DFT results

an N vacancy near the interface of Si3N4 on the polar faces of GaN, 1.5 Å into the amorphous Si3N4 from interface 1, the Ga face, (0001), of GaN against Si3N4, at a site bonded to 1 Ga + 2 Si by HSE06 (remark: one site in one model; the defect moves or rebonds away from this site) -> net spin magnetic moment in charge state -1 0.00 μ_B, nearest Si–Si spacing across the vacancy for q = -1 2.42 Å
anatase TiO2 supercell of 16 formula units with 1 Ti replaced by Sr and 1 O vacancy, lowest arrangement found, stress-free by PBEsol (remark: the same calculation in r2SCAN+rVV10 missed its lab check; the rutile cell is partly reconstructed; the rutile cell can't hold a distortion that may lower it; these methods wrongly put other TiO2 phases below rutile) -> total energy referenced to the rutile polymorph -77.2 meV per formula unit
a single Co adatom on Co(0001) with Ru in a quarter of its top layer by RPBE (remark: the added element's arrangement is assumed) -> nearest-neighbour distance to Co at the saddle point for the most facile hop 2.22 Å, elevation above the unadsorbed surface's outermost atom at the activated state of the easiest hop 1.78 Å, Bader charge in the transition state (TS) of the easiest hop 0.15 e, magnitude of the adatom's Hirshfeld spin moment at the transition state of the lowest-barrier hop 2.20 μ_B
surface-bound HCN on PtSi (011) in the b < a < c axis setting, Si-terminated by rev-vdW-DF2 -> change in zero-point energy upon adsorption 0.07 eV, adsorbate net charge from Bader charge analysis -1.19 e, adsorbate-induced work function change, one adsorbate per 1.58 nm² -0.10 eV, upper end of the adsorbate's harmonic vibrational spectrum 2952 cm^-1
NH3 adsorbed on Ni-terminated δ-Ni2Si(100) (axes b < a < c) by rev-vdW-DF2 (remark: this method missed its lab check) -> adsorption energy, with more negative values meaning stronger binding -1.23 eV
boron interstitial in the subsurface region of CoSi2(111) (Si-terminated), 2.0 B atoms/nm², most stable site 2.58 to 5.16 Å deep by RPBE on rescaled rev-vdW-DF2 geometries (remark: the same calculation in rev-vdW-DF2 missed its lab check on pure metals; the thin clean slab is slightly more stable with its upper planes slid) -> energy change on absorbing one boron atom from BH3 gas, leaving 3/2 H2 in the gas phase (negative if energy is released) 1.16 eV, energy relative to adsorbed B 1.06 eV
amorphous In-Zn oxide (In:Zn = 1:3), O atom (bonded to 2 In and 2 Zn; 3.77 Å from the defect) at interstitial H (charge +1; as a hydroxyl; nearest metals Zn at 2.4 Å, Zn at 2.4 Å, Zn at 2.4 Å, In at 2.5 Å and In at 2.7 Å) by HSE06 on r²SCAN geometries (remark: such values missed their lab check; a learned potential made the glass) -> ¹⁷O NMR quadrupolar coupling parameter C_Q -2.15 MHz
the gas-phase dissociative electron attachment e⁻ + AlHBr2 → AlHBr + Br⁻ by ωB97M-V//ωB97X-D3(BJ) (remark: not checked against measurements) -> minimum energy thermochemically required for the reaction at 0 K 1.07 eV
monoclinic hafnium dioxide, niobium–hydrogen defect pair (Nb_Hf–H_i), charge 0, C1 symmetry, local vibrational mode: the 2nd highest of 3 by r2SCAN -> harmonic wavenumber 1238 cm^-1, harmonic vibrational frequency of the deuterated defect (H → D) 901 cm^-1
HF + SiH2F(SiH3) → SiH2F2 + SiH4 (in water), undissociated molecules at 1 mol/L in pure water, no explicit solvent by LC-ωPBE-D3(BJ)/SMD//B3LYP-D4 (remark: checked against only a few measurements; the continuum hydrates HF too weakly) -> reaction Gibbs energy ΔrG at 25 °C -132.2 kJ/mol
wurtzite GaN in P63mc, Re on Ga's site, with the pure elements as reservoirs by HSE06 (remark: a hybrid suits this metal reservoir poorly; not checked against measurements) -> E_form (EF at midgap) 3.44 eV, equilibrium charge state for a mid-gap Fermi level 2 e, formation energy in the +4 charge state with the Fermi level at the valence band maximum -0.45 eV, formation energy in the +3 charge state with the Fermi level at the valence band maximum -0.26 eV, formation energy in the +2 charge state with the Fermi level at the valence band maximum 0.23 eV, formation energy in the +1 charge state with the Fermi level at the valence band maximum 2.26 eV
glassy Al2O3, reaction Al-O + HCl → Al-Cl + H-O of one molecule with one Al-O bond, at one 1.77 Å bond picked for a low transition state, with the attacked Al bonded to 4 O, and the leaving O to 3 Al at angles of 91° and 138° to the bond, before the molecule comes by r²SCAN+rVV10 (remark: a learned potential made the glass) -> QTAIM charge of the attacked Al center 2.49 e, partial charge (Bader) on the leaving O -1.66 e
bare silicon (001) surface with a 2×1 reconstruction, band of the rock of BH2 bonded to two Ge (one mode per cell) at the reacting site after the step BH3(g) → BH2* + H* (at the two atoms of one dimer (bare Ge and bare Ge)), 2.4 nm² cell by PBEsol (remark: not checked against measurements; the product may have lower forms) -> infrared intensity I⊥ (per cell, field perpendicular to the surface plane) 0.0 km/mol
clean Pt(111), inhibitor layer of ethanol (bound by EtOH → C2H5O* + ½ H2), 1.67 nm² cell by rev-vdW-DF2//r²SCAN+rVV10 (remark: r2SCAN+rVV10 missed its lab check on layers' densities and losses) -> reaction energy per molecule for raising the grafting density from 0 to 0.6 nm⁻² -0.52 eV, reaction energy per molecule for raising the grafting density from 0.6 to 1.2 nm⁻² -0.62 eV, reaction energy per molecule for raising the grafting density from 1.2 to 1.8 nm⁻² -0.67 eV, reaction energy per molecule for raising the grafting density from 1.8 to 2.4 nm⁻² -0.38 eV, reaction energy per molecule for raising the grafting density from 2.4 to 3 nm⁻² -0.48 eV, reaction energy per molecule for raising the grafting density from 3 to 3.6 nm⁻² -0.53 eV
gas-phase electron-impact dissociative ionization CHCl2Br + e⁻ → H⁺ + CCl2Br + 2e⁻ by ωB97M-V//ωB97X-D3(BJ) -> minimum energy thermochemically required for the reaction at 0 K 17.41 eV
diamond-cubic germanium in Fd-3m, substitutional platinum (Pt_Ge) by HSE06 (remark: an unsure finite-size correction; spin-orbit coupling matters here, and is left out; less sure for a partly filled d or f shell; a charge may not be stable; this method missed its lab check) -> (2-/-) double acceptor level above the valence band 0.76 eV, (2-/-) double acceptor level below the conduction band 0.00 eV; vs expt.: Ge (Fd-3m): defect level above the valence band = 0.2 eV (for Pt, acceptor, second of three levels), defect level below the conduction band = 0.2 eV (for Pt, second acceptor level)
Al3Nb in I4/mmm, randomly placed Al atoms on Nb sites, D022 structure, 12.0 per 100 lattice sites, or 48% of the Nb sites, atoms at rest, averaged over directions by PBEsol + Kubo-Greenwood (remark: not checked against measurements; unreliable and perhaps mostly an artifact, as the method gives even the perfect crystal a sizable resistivity; the host has few or slow carriers, so it may be off severalfold; a cell changed shape, which a film might not allow) -> residual resistivity ρ0 116 μΩ cm, residual resistivity per unit defect concentration 9.7 μΩ cm per % of sites
CH2CH(CH2)O* dissociation to CH2CHCH2* + O* at the (110) surface of molybdenum by harmonic transition-state theory on r²SCAN+rVV10//rev-vdW-DF2 (remark: the same calculation in rev-vdW-DF2 missed its lab check on barriers) -> log10 of the forward rate constant in s⁻¹ at 200 °C 12.2, log10 of the forward rate constant in s⁻¹ at 300 °C 12.4, log10 of the forward rate constant in s⁻¹ at 400 °C 12.5, common logarithm of the rate constant of the back reaction in s⁻¹ per site, at 300 °C and unit coverages -5.7
amorphous InGaZnO4 (cooled at 270 K/ps), O atom (bonded to 1 Ga and 3 Zn at 1.87 to 2.43 Å), defect-free, quenched sample 6 by r2SCAN (remark: such values missed their lab check; a learned potential made the glass) -> ¹⁷O NMR quadrupolar coupling parameter C_Q -3.46 MHz, quadrupole asymmetry parameter η 0.59
rhodium deposition via RhH(PF3)4(g) + 1/4 CH3CH2OH(g) → Rh(s) + 4 PF3(g) + 1/2 CH4(g) + 1/4 H2O(g) by RPBE//rev-vdW-DF2 (remark: this method missed its lab check, putting depositions too far uphill) -> reaction energy from total electronic energies 1.06 eV, ΔG_rxn (200 °C, each gas at 1 bar) -1.72 eV, ΔG_rxn (300 °C, each gas at 1 bar) -2.25 eV, ΔG_rxn (400 °C, each gas at 1 bar) -2.77 eV
rock-salt MgO with 1 Ba for Mg in 16 formula units, stress-free, space group Im-3m, pseudocubic axes a ≤ b ≤ c by LDA (remark: the same calculation in PBEsol on the r2SCAN+rVV10 structure missed its lab check) -> ε∞ along a 3.34, ε∞ along b 3.34, optical-frequency dielectric constant for E ∥ c 3.34
gaseous NbO2F, name: fluorodioxoniobium by ωB97M-V without VV10//ωB97X-D3(BJ) (remark: not checked against measurements) -> average static electronic dipole polarizability 5.82 Å³
tetragonal (P42/nmc) ZrO2 with La on 12.5% of the cation sites and compensating vacancies on 3.12% of the O sites, stress-free, one quasi-random Zr28La4O62 cell by HSE06 (remark: the same calculation in r2SCAN+rVV10 missed its lab check; the tetragonal cell is distorted, and is tetragonal only on average) -> orientationally averaged static dielectric constant, clamped cell 36.7, lowest eigenvalue of the clamped static dielectric tensor 26.0, median principal value of the static relative permittivity tensor, constant strain 34.3, ε_max^S (static, largest principal value) 50.0
vacant N site close to the coherent, pseudomorphic Al0.25Ga0.75N/GaN(0001) interface, 1.0 Å into the Al0.25Ga0.75N from interface 1, the Ga face, (0001), of GaN against Al0.25Ga0.75N, at a site bonded to 4 Ga by TASK (remark: one site in one model; the same calculation in HSE06 missed its lab check) -> Et − Ev (+3/+1), GaN 0.00 eV, Et − Ev (+1/0), GaN 2.73 eV, Et − Ev (0/-1), GaN 2.77 eV